Computed values

Within HSE06, LuInO3 in P63cm is found to have a formation energy of -2.63 eV per atom. Ca4N2S in Cmcm was studied in r2SCAN+rVV10, where its net magnetic moment μ equals 0.00 μ_B/atom. Within r2SCAN+rVV10, intermetallic CaMgAl in Imma is found to have an elastic shear modulus of 33 GPa and a tensile modulus of 80 GPa. the EuGe2-type CaSi<sub>2</sub> (01-11) surface was studied in RPBE, where its hydrogen adsorption energy calculated with the RPBE functional equals -0.30 eV, its nitrogen adsorption energy calculated with the RPBE functional equals -0.48 eV and its difference in energy of adsorption (H minus N) at the GGA-RPBE level equals 0.183 eV.